crystal	space group	case	theory	result
PtHfS4	C2/m	-	PBE+D3(BJ)	lattice parameter a 12.61 Å; unit-cell parameter b 3.577 Å; lattice parameter c 5.905 Å; density 6.884 g/cc; nearest-neighbor distance averaged over all atoms 2.444 Å; average distance from Pt to its 6 nearest neighbors 2.426 Å
ordered Sc0.5In0.5N	P3m1	-	HSE06	calculated Eg^dir 2.536 eV
Al3InZnMgO8	Cm	-	MACE-MPA-0 (machine-learned potential)	S-wave velocity of the polycrystalline material 3.919 km/s; Debye temperature from elastic constants 591.8 K
Al4TaTi	Amm2	(010) surface plane, t_film = 7.9 Å	PBEsol	electron work function 4.40 eV